Calculated properties

amorphous multicomponent oxide with In, Ga and Zn cations in a mole ratio of 1:3:6, Zn atom (bonded to 4 O at 1.88 to 2.13 Å), no defects, quench #6 by r2SCAN with semicore states (remark: such values missed their lab check; a learned potential made the glass) -> QCC C_Q for Zn-67 31.8 MHz
amorphous Ga-Zn-O with Ga:Zn = 1:5, O atom (neighbours Zn at 1.95 Å (which has 3 O), Zn at 1.97 Å (4 O), Zn at 2.02 Å (4 O), Zn at 2.02 Å (4 O); 2.99 Å from the defect) at an O vacancy (charge 0; the missing O was bonded to 2 Ga and 1 Zn; nearest metals Ga at 1.5 Å, Ga at 1.5 Å, Zn at 2.1 Å, Zn at 3.0 Å and Zn at 3.4 Å) by LAK with a full core hole on r2SCAN geometries (remark: such values missed their lab check; a learned potential made the glass) -> O K-edge absorption onset shift relative to the same atom without the defect -0.20 eV, defect-induced shift of the same atom's O K-edge absorption centroid 0.07 eV
reaction Ru(C2H5)Cp(CO)2* → RuCp(CO)2* + C2H5* on Ru(10-15) precovered with 8.9 O per nm², in-plane cell area 1.69 nm² by harmonic transition-state theory on rev-vdW-DF2 (remark: this method missed its lab check on clean surfaces' barriers; the layer rearranges into a higher form than its reference, and a lower one may exist; the layer has a lower arrangement that the search missed; the program warned about an electronic state; the search may have missed a lower arrangement of the layer; may be too fast, as any rise to the separated fragments isn't counted) -> log10 of the forward rate constant in s⁻¹ at 200 °C 2.5, log10 of the forward rate constant in s⁻¹ at 300 °C 4.6, log10 of the forward rate constant in s⁻¹ at 400 °C 6.0
reaction Rh(cod)(Cp)* → Rh(Cp)* + cod* on Rh(100), cod: 1,5-cyclooctadiene by rev-vdW-DF2 (remark: this method puts whole depositions too far uphill) -> ΔEr (each adsorbed species calculated separately) -1.72 eV